* silver tetraiodocadmate (Ag₂CdI₄) (#121), (101) surface plane, 22.7 Å slab: HSE average nearest-neighbour interatomic distance 2.808 angstrom, slab thickness d between the centres of the outermost atoms 22.18 angstrom, shortest interatomic contact 2.747 angstrom
* VNiGe (vanadium nickel germanide) (#62), (001) surface plane, 3.5 Å slab: HSE work function φ 4.36 eV
* intermetallic Hf₂CoSn (#11), (010) surface plane, 7.2 Å slab: HSEsol+SOC calculated E_gap 0.00 eV
* Sc₄CS₃ (#139): r2SCAN+rVV10 formation enthalpy -1.90 eV/atom
* La₂YRhPd₂Sn₃ (#38): r²SCAN mean density of states in a window of roughly ±0.2 eV centred on EF 0.410 states/eV per atom
* Co5InAl4 (P4/mmm): PET-OMat-S (machine-learned potential) atomic volume 12.3 Å³ per atom
* LuSeO₃F (#11), (010) surface plane, 10.3 Å slab: HSE calculated E_gap 5.33 eV
* Ti8Si (I4/mmm), (100) surface, 4.3 Å film: N12 work function φ 3.20 eV
* CsMnVCl₆ (cesium manganese vanadium chloride) (#149), neutral interstitial vanadium, periodic cell with 27 atoms: r²SCAN mean density of states in a window of roughly ±0.4 eV centred on EF 0.328 states/eV per atom, spin polarisation near the Fermi level 100 %, total spin moment per cell 26 μ_B, largest single-site spin moment (m_max) 4.536 μ_B
* intermetallic BaCu₂Al (#59), (010) surface plane, 6.9 Å slab: r²SCAN average nearest-neighbour interatomic distance 2.605 angstrom, slab thickness d between the centres of the outermost atoms 5.505 angstrom, shortest interatomic contact 2.435 angstrom
* intermetallic FeCoRu₂Ga₄ (#107): BEEF-vdW (remark: doubtful: it includes the strain energy of another functional's geometry) mixing enthalpy with respect to P4/mmm FeCo₃Ga₄ and P4/mmm FeRu₃Ga₄ 1.225 meV atom⁻¹
* intermetallic Fe₁₄CoNi (#139): rSCAN net magnetization 2.47 Bohr magnetons per atom
* Mg₂Cd₂Hg₄Te₃Se₅ (#107): mBEEF (remark: doubtful: it includes the strain energy of another functional's geometry) formation enthalpy -0.33 eV/atom
* TaWS₂Te₂ (#187): optB88-vdW mean density of states in a window of roughly ±0.4 eV centred on EF 0.660 states/eV per atom
* CrAlF₆ (chromium aluminum fluoride) (#148), (11-20) surface plane, 7.4 Å slab: DFT-LDA (remark: doubtful: it includes the strain energy of another functional's geometry) specific surface energy 1.15 J/m^2
* MgHgS2 (R-3m): PET-OMat-S+D3(BJ) (machine-learned potential) formation enthalpy -0.82 eV/atom
* Sn₂Ge₂Si₃C (#6): r²SCAN ρ_calc 4.596 g/cm3, average nearest-neighbour interatomic distance 2.267 angstrom, unit-cell edge length a 6.845 angstrom, cell length b 3.919 angstrom, lattice parameter c 13.09 angstrom, β (conventional cell) 99.81 degrees
* Mg₂AgInS₄ (magnesium silver indium sulfide) (#121): GGA-PBEsol formation enthalpy -0.93 eV/atom
* intermetallic MgZrRhZn (#216), (110) surface plane, 6.8 Å slab: r²SCAN average nearest-neighbour interatomic distance 2.700 angstrom, slab thickness d between the centres of the outermost atoms 4.852 angstrom, shortest interatomic contact 2.615 angstrom
* Cd₂Hg₂ZnTe₅ (cadmium mercury zinc telluride) (#119): SevenNet-l3i5 (machine-learned potential) shear modulus (VRH average) 13.27 GPa, Hill-averaged Young's modulus 35.38 GPa, C11 57.24 GPa, C12 18.27 GPa, C13 30.47 GPa, C33 45.99 GPa
* A15 Nb₃Ir, substitutional Lu on the Nb site, 1/24 substitution: r²SCAN unit-cell edge length a 5.164 angstrom, average bond length at the dopant site (14 nearest neighbors) 3.033 angstrom, relative change in volume per atom 0.811 %
* Cu₄Cd₂SnSiS₂Se₆ (#8): DFT-LDA calculated E_gap 0.00 eV
* CaSb (calcium antimonide) (#194), (11-20) surface plane, 14.2 Å slab: HSEsol+SOC (remark: doubtful) specific surface energy 0.74 J/m^2
* Zr₆BI₁₂ (#148), substitutional Pb on the Zr site, 1/12 substitution: HSE (remark: doubtful: the average over energy may be far from the value at the Fermi level itself, and can even change the other way) mean density of states in a window of roughly ±0.4 eV centred on EF 0.031 states/eV per atom